First-principles data

EtOH adsorbed on Pt(111), with a quarter layer of O in fcc hollows (2×2), molecular adsorption, coverage 0.94 nm⁻²; r²SCAN+rVV10; adsorbate net charge from Bader analysis: 0.12 e; adsorption-induced work function change: -0.87 eV
Ru-for-W substitution at the (103)[010] symmetric tilt grain boundary in WSi2 with the C11b structure, one solute per 1.00 nm² of boundary area; DFT (PBEsol) (remark: not checked against measurements); ΔW_sep per solute atom (Rice-Wang), solute at the most stable site of either fracture surface, negative for embrittlement: -1.48 eV
amorphous In-Zn oxide (In:Zn = 1:3), O atom (of a hydroxyl; neighbours Zn at 2.00 Å (which has 4 O), Zn at 2.01 Å (4 O), In at 2.24 Å (3 O); H at 1.006 Å; 1.01 Å from the defect) at interstitial H (charge -1; as a hydroxyl; nearest metals Zn at 2.3 Å, Zn at 2.4 Å, Zn at 2.4 Å, In at 2.7 Å and Zn at 2.8 Å); LAK ΔSCF on r²SCAN geometries (remark: a learned potential made the glass; it may ionize in a larger cell; metals trap two of the electrons, and in HSE06 such forms are almost never as stable as charge +1; includes a lasting rearrangement of the glass; without the cell's charged background, about 0.2 eV higher per unit of positive charge); O 1s chemical shift in binding energy, referenced to the average of all O sites in the defect-free film: 1.23 eV
LiRh3 (space group Imm2); r²SCAN + Boltzmann transport (remark: this method missed its lab check); electrical resistivity due to phonon scattering at 373 K, current along a: 9.65 μΩ·cm; ρb(373 K), phonon-limited: 23.9 μΩ·cm; c-axis phonon-limited resistivity at 373 K: 15.4 μΩ·cm; direction-averaged phonon-limited resistivity at 373 K: 14.3 μΩ·cm
substitutional lutetium at the Hf site in the 180° polarization domain wall lying on (010) in Pca2_1 Hf0.5Zr0.5O2, X2^- mode changes sign across the DW, polar layers unshifted (locally Pbca), [001] layered cation ordering, q = -1, site (0, 0, 0) in the nonpolar reference cell, 1 defect/53 Å² of DW; PBEsol on r²SCAN+rVV10 geometries (remark: not checked against measurements; uncorrected for its images' field, which can attract the wall); defect–domain-wall binding energy (positive = attractive): 0.034 eV; unsigned energy difference of the defect between the two domains: 0.000 eV
hydroxylated α-Al2O3(0001) surface with 15.3 bridging OH groups per nm², B atom (bonded to 3 O of the surface) of the adsorbed product of the step O-H* + (O)2BCl* → (O)3B* + HCl (earlier: BCl3 binds at O-H and loses Cl as HCl, then the grafted group loses Cl as HCl to another O-H), coverage 0.73 × 10¹⁴ cm⁻²; PBEsol ΔSCF on r²SCAN+rVV10 geometries (remark: not checked against measurements; the product may have lower forms); ΔBE(B 1s) vs. gas-phase BCl3 (reference B bonded to 3 Cl): -3.77 eV
α-cristobalite SiO2(101) surface with 4.9 single silanol groups/nm², reaction O-Si(OEt)3* + H2O2 → O-Si(OEt)2(OOH)* + EtOH (co-reactant's ligand exchange; following O-H* + Si(OEt)4 → O-Si(OEt)3* + EtOH; the grafted Si is bonded to one O of the surface), cell area 1.63 nm²; r²SCAN+rVV10 (remark: not checked against measurements); reactant adsorption energy (negative if bound): -0.75 eV; ΔE from infinitely separated reactants to infinitely separated products: 0.43 eV; reaction energy ΔE at the best site sampled, with reactants and products at infinite separation: 0.10 eV; pre-desorption reaction energy E_rxn (vs. separated reactants): -0.43 eV; E_des of the gas-phase product: 0.86 eV
Zr-substituted NiAl(110) (one Al replaced in the terminating Al/Ni plane); BEEF-vdW on rescaled rev-vdW-DF2 geometries (remark: the same calculation in rev-vdW-DF2 missed its lab check on pure metals); Zr_Al defect formation energy with chemical potentials from solid Zr and solid Al: 0.28 eV; solute segregation energy (zero at the corresponding site 4.2 Å deep, negative where this site is more stable): -0.79 eV
reaction Al(CH3CH(CH2)CH3)3I* + ZrI3* → Al(CH3CH(CH2)CH3)2I* + Zr(CH3CH(CH2)CH3)I3* on Al-terminated D023-ZrAl3(110); r²SCAN+rVV10//rev-vdW-DF2 (remark: the same calculation in rev-vdW-DF2 missed its lab check; an adsorbate has partly split); activation barrier from reactants adsorbed at infinite separation: 1.15 eV
zinc-blende GeSi (space group F-43m), O on Ge's site, ordered model, charge -1, 1 unpaired electron, O relaxed off the site, like an interstitial beside a vacancy, no free-carrier scattering, 1e20 defects/cm³; HSE06 (partly with r²SCAN force constants) + T-matrix and Boltzmann transport (remark: the same calculation in r2SCAN missed its lab check on dopants that give free carriers; leaves out scattering by the defect's spin or reorientation; from a small supercell, whose images affect the defect strongly; the real, disordered material conducts heat much less well); average phonon-defect scattering rate at 0.5 THz due to the mass difference only: 0.0056 ns⁻¹; average phonon-defect scattering rate at 1 THz due to the mass difference only: 0.089 ns⁻¹; average phonon-defect scattering rate at 1.5 THz due to the mass difference only: 0.46 ns⁻¹; average phonon-defect scattering rate at 2 THz due to the mass difference only: 1.5 ns⁻¹; average phonon-defect scattering rate at 3 THz due to the mass difference only: 13 ns⁻¹; average phonon-defect scattering rate at 4 THz due to the mass difference only: 53 ns⁻¹
bulk CuBr (space group F-43m), etch reaction CuBr(s) + Hacac(g) → Cu(acac)(g) + HBr(g); ωB97M-V//r²SCAN+rVV10 (remark: only r2SCAN+rVV10 has a lab check's verdict); overall energy of reaction per atom etched: 2.84 eV
the second transition state in the aqueous cleavage of the Ga-N bond of Ga(NH2)2(NH3)-NHGa(NH2)2(NH3) (a cluster model of GaN) by H3PO4, 3 further explicit waters, etchant at 1 mol/L, a path on which the metal first binds the new group; at this point: Ga-N breaks; B3LYP-D4/C-PCM; r(Ga–N_leaving): 3.017 angstrom; magnitude of the imaginary vibrational frequency: 112 1/cm
hydroxylated monoclinic (-111) HfO2 with surface densities of 2.3 × 10¹⁴ cm⁻² terminal OH, 2.3 × 10¹⁴ cm⁻² bridging OH and 2.3 × 10¹⁴ cm⁻² H2O, Hf atom (in C12H33HfN4; bonded to 4 N, and to 2 O of the surface) of reacted Hf(NEtMe)4 (turned into C12H33HfN4 (with H from the slab, on Hf and O)), coverage 0.76 × 10¹⁴ cm⁻²; PBEsol ΔSCF on r²SCAN+rVV10 geometries (remark: its lab check passed, but had no case like this; its calibration, in a metal, may not carry over; other products may be lower; less sure for a transition metal in a compound); Hf 4f7/2 binding energy (referenced to the vacuum level of the adsorbate-free surface, calibrated to one measured line): 20.35 eV
Ir substituting for one Ti atom 2.8 Å beneath the Si/Ti-terminated (131) surface of C54 TiSi2, crystal axes a, b, c in order of increasing length; BEEF-vdW on rescaled rev-vdW-DF2 geometries (remark: the same calculation in rev-vdW-DF2 missed its lab check on pure metals); Ir_Ti defect formation energy with chemical potentials from solid Ir and solid Ti: 0.73 eV; solute segregation energy (zero at the corresponding site 4.6 Å deep, negative where this site is more stable): 0.30 eV
the reaction H2* → 2 H* on Al/Rh-terminated RhAl(110) precovered with 3.0 N(CH3)2 per nm², 1.01 nm² cell; optB88-vdW//rev-vdW-DF2 (remark: the same calculation in rev-vdW-DF2 missed its lab check on clean surfaces' barriers); activation energy of the reverse reaction from the separately adsorbed products: 0.72 eV; apparent activation energy relative to the gas-phase reactant: -0.17 eV; coverage-induced shift of the transition-state energy from its clean-surface value, both relative to the gas phase: 0.21 eV
beta-gallium sesquioxide (space group No. 12), pair made of a substitutional Ti impurity at the Ga site and an O interstitial, charge 0, spin 1/2, on the Ga site with 6 O at a mean 2.00 Å, about C1 symmetry, nucleus: O with 2 Ga at 1.88 to 1.94 Å, 1 Ti at 1.95 Å and 1 O at 1.97 Å, 1.97 Å from the atom with the most spin; r²SCAN on HSE06 geometries (remark: this charge is never the stable one); quadrupolar coupling constant χ of oxygen-17: -2.18 MHz; net unpaired spin inside the atomic Voronoi polyhedron: 0.310 electrons